compound; case; theory; remark; C_Q(¹¹⁵In) [MHz]; quadrupolar asymmetry parameter η_Q
amorphous InGaZnO4 generated with a cooling rate of 3 K/ps; "In atom (bonded to 5 O; 3.77 Å from the defect) at an O vacancy (charge 0; the missing O was bonded to 1 Ga and 3 Zn; nearest metals Ga at 1.6 Å, Zn at 1.8 Å, Zn at 1.8 Å, Zn at 3.1 Å and Ga at 3.4 Å)"; r2SCAN meta-GGA; "such values missed their lab check, which had only other elements; a learned potential made the glass"; 269; 0.70